Relaxed structures from a DFT study of CH3O adsorbed on Rh(211) precovered with 5.6 Cl per nm²

They can include metastable forms and reference structures, such as a clean host or a free molecule. Learned potentials proposed many of the starting structures, and made any amorphous part.

A slab (CCl6H3ORh72), relaxed in rev-vdW-DF2 with the first 36 atoms held:
83
Lattice="10.4379 0 0 -2.0876 10.227 0 0 0 25" pbc="T T F"
Rh 9.394 0.852 6
Rh 7.307 2.557 6
Rh 5.219 4.261 6
Rh 3.131 5.966 6
Rh 1.044 7.67 6
Rh -1.044 9.375 6
Rh 3.479 0 6.778
Rh 1.392 1.704 6.778
Rh -0.696 3.409 6.778
Rh 7.654 5.114 6.778
Rh 5.567 6.818 6.778
Rh 3.479 8.523 6.778
Rh 5.915 0.852 7.556
Rh 3.827 2.557 7.556
Rh 1.74 4.261 7.556
Rh -0.348 5.966 7.556
Rh 8.002 7.67 7.556
Rh 5.915 9.375 7.556
Rh 0 0 8.334
Rh 8.35 1.704 8.334
Rh 6.263 3.409 8.334
Rh 4.175 5.114 8.334
Rh 2.088 6.818 8.334
Rh 0 8.523 8.334
Rh 2.436 0.852 9.112
Rh 0.348 2.557 9.112
Rh 8.698 4.261 9.112
Rh 6.611 5.966 9.112
Rh 4.523 7.67 9.112
Rh 2.436 9.375 9.112
Rh 6.959 0 9.89
Rh 4.871 1.704 9.89
Rh 2.783 3.409 9.89
Rh 0.696 5.114 9.89
Rh -1.392 6.818 9.89
Rh 6.959 8.523 9.89
Rh 9.386 0.837 10.639
Rh 7.296 2.55 10.643
Rh 5.216 4.25 10.642
Rh 3.12 5.957 10.639
Rh 1.039 7.654 10.639
Rh -1.057 9.369 10.641
Rh 9.724 3.39 11.405
Rh 5.556 6.797 11.406
Rh 1.374 10.207 11.409
Rh 1.386 1.693 11.452
Rh 7.641 5.097 11.472
Rh 3.465 8.507 11.46
Rh 5.894 0.864 12.215
Rh 3.84 2.543 12.216
Rh 1.737 4.261 12.199
Rh -0.365 5.971 12.214
Rh 8.019 7.661 12.211
Rh 5.919 9.376 12.196
Rh 8.342 1.692 12.972
Rh 6.263 3.408 13.019
Rh 4.169 5.109 12.978
Rh 2.081 6.803 13.007
Rh -0.004 8.52 12.962
Rh 8.332 10.22 13.002
Rh 2.399 0.826 13.728
Rh 0.346 2.521 13.709
Rh 8.666 4.253 13.743
Rh 6.605 5.915 13.731
Rh 4.495 7.666 13.703
Rh 2.409 9.336 13.731
Rh 2.753 3.462 14.44
Rh 4.917 10.208 14.438
Rh 0.785 5.13 14.452
Rh 6.931 8.606 14.478
Rh 4.983 1.836 14.593
Rh -1.305 6.917 14.58
Cl 9.586 3.138 15.681
Cl 5.504 6.808 15.723
O 8.481 8.524 15.75
Cl 1.183 9.992 15.688
Cl 6.58 1.165 16.342
Cl 4.055 3.343 16.307
Cl 0.271 6.402 16.326
C 8.279 8.438 17.163
H 7.717 7.534 17.447
H 7.724 9.334 17.484
H -1.169 8.43 17.645

A slab (CCl6H3ORh72), relaxed in rev-vdW-DF2 with the first 36 atoms held:
83
Lattice="10.4379 0 0 -2.0876 10.227 0 0 0 25" pbc="T T F"
Rh 9.394 0.852 6
Rh 7.307 2.557 6
Rh 5.219 4.261 6
Rh 3.131 5.966 6
Rh 1.044 7.67 6
Rh -1.044 9.375 6
Rh 3.479 0 6.778
Rh 1.392 1.704 6.778
Rh -0.696 3.409 6.778
Rh 7.654 5.114 6.778
Rh 5.567 6.818 6.778
Rh 3.479 8.523 6.778
Rh 5.915 0.852 7.556
Rh 3.827 2.557 7.556
Rh 1.74 4.261 7.556
Rh -0.348 5.966 7.556
Rh 8.002 7.67 7.556
Rh 5.915 9.375 7.556
Rh 0 0 8.334
Rh 8.35 1.704 8.334
Rh 6.263 3.409 8.334
Rh 4.175 5.114 8.334
Rh 2.088 6.818 8.334
Rh 0 8.523 8.334
Rh 2.436 0.852 9.112
Rh 0.348 2.557 9.112
Rh 8.698 4.261 9.112
Rh 6.611 5.966 9.112
Rh 4.523 7.67 9.112
Rh 2.436 9.375 9.112
Rh 6.959 0 9.89
Rh 4.871 1.704 9.89
Rh 2.783 3.409 9.89
Rh 0.696 5.114 9.89
Rh -1.392 6.818 9.89
Rh 6.959 8.523 9.89
Rh 5.215 4.25 10.635
Rh 3.123 5.957 10.638
Rh 1.038 7.654 10.635
Rh -1.055 9.365 10.64
Rh 9.375 0.844 10.651
Rh 7.301 2.541 10.656
Rh 1.386 1.684 11.446
Rh 9.727 3.396 11.393
Rh 7.638 5.109 11.448
Rh 5.554 6.799 11.407
Rh 1.381 10.203 11.4
Rh 3.469 8.498 11.459
Rh 5.906 0.857 12.213
Rh 3.827 2.551 12.184
Rh 1.74 4.254 12.21
Rh -0.367 5.975 12.201
Rh 5.92 9.364 12.206
Rh 7.992 7.674 12.265
Rh 8.353 1.702 13.045
Rh 6.251 3.4 13.008
Rh 4.163 5.107 12.973
Rh 2.081 6.812 12.994
Rh -0.001 8.513 12.959
Rh -2.083 10.224 12.976
Rh 2.402 0.826 13.726
Rh 0.38 2.543 13.725
Rh 8.677 4.292 13.719
Rh 6.581 5.911 13.733
Rh 4.511 7.635 13.736
Rh 2.424 9.329 13.709
Rh 0.761 5.127 14.426
Rh 4.802 10.22 14.437
Rh 4.942 1.743 14.479
Rh 2.766 3.442 14.462
Rh 6.975 8.652 14.548
Rh -1.33 6.816 14.553
Cl 9.016 2.542 15.35
O -1.726 8.509 15.621
Cl 5.257 6.38 15.653
Cl 1.287 10.012 15.692
Cl 4.212 3.123 16.264
Cl -0.187 5.813 16.432
Cl 5.8 9.675 16.447
C -1.674 8.596 17.047
H -1.945 9.625 17.329
H -0.64 8.391 17.36
H 8.076 7.884 17.528

A slab (CCl6H3ORh72), relaxed in rev-vdW-DF2 with the first 36 atoms held:
83
Lattice="10.4379 0 0 -2.0876 10.227 0 0 0 25" pbc="T T F"
Rh 9.394 0.852 6
Rh 7.307 2.557 6
Rh 5.219 4.261 6
Rh 3.131 5.966 6
Rh 1.044 7.67 6
Rh -1.044 9.375 6
Rh 3.479 0 6.778
Rh 1.392 1.704 6.778
Rh -0.696 3.409 6.778
Rh 7.654 5.114 6.778
Rh 5.567 6.818 6.778
Rh 3.479 8.523 6.778
Rh 5.915 0.852 7.556
Rh 3.827 2.557 7.556
Rh 1.74 4.261 7.556
Rh -0.348 5.966 7.556
Rh 8.002 7.67 7.556
Rh 5.915 9.375 7.556
Rh 0 0 8.334
Rh 8.35 1.704 8.334
Rh 6.263 3.409 8.334
Rh 4.175 5.114 8.334
Rh 2.088 6.818 8.334
Rh 0 8.523 8.334
Rh 2.436 0.852 9.112
Rh 0.348 2.557 9.112
Rh 8.698 4.261 9.112
Rh 6.611 5.966 9.112
Rh 4.523 7.67 9.112
Rh 2.436 9.375 9.112
Rh 6.959 0 9.89
Rh 4.871 1.704 9.89
Rh 2.783 3.409 9.89
Rh 0.696 5.114 9.89
Rh -1.392 6.818 9.89
Rh 6.959 8.523 9.89
Rh 9.379 0.839 10.644
Rh 7.301 2.543 10.641
Rh 5.211 4.249 10.636
Rh -1.053 9.366 10.633
Rh 3.107 5.953 10.662
Rh 1.041 7.654 10.654
Rh 1.381 1.696 11.399
Rh 9.727 3.38 11.445
Rh 7.636 5.097 11.448
Rh 5.559 6.803 11.394
Rh 3.475 8.497 11.434
Rh 1.366 10.219 11.433
Rh 5.903 0.862 12.206
Rh 3.846 2.545 12.207
Rh 1.746 4.26 12.208
Rh -0.356 5.984 12.189
Rh 8.007 7.672 12.193
Rh 5.918 9.38 12.207
Rh 8.348 1.701 13.005
Rh 6.265 3.406 12.983
Rh 4.167 5.091 12.973
Rh -0.008 8.527 12.989
Rh 8.334 10.212 12.981
Rh 2.111 6.83 13.051
Rh 2.416 0.791 13.712
Rh 0.337 2.54 13.694
Rh 8.677 4.247 13.724
Rh 6.587 5.915 13.706
Rh 4.529 7.676 13.702
Rh 2.426 9.4 13.711
Rh 6.987 0.006 14.439
Rh 4.922 1.733 14.549
Rh 2.78 3.47 14.473
Rh 0.662 5.071 14.502
Rh -1.369 6.822 14.482
Rh 6.972 8.626 14.484
Cl 1.951 6.908 15.442
Cl 1.374 1.756 15.735
O 4.407 3.405 15.685
Cl 5.566 6.8 15.721
Cl 9.204 4.773 16.041
Cl 8.679 8.516 16.11
Cl 5.943 0.61 16.428
C 4.264 3.388 17.106
H 3.616 2.566 17.448
H 3.835 4.354 17.416
H 5.267 3.276 17.548
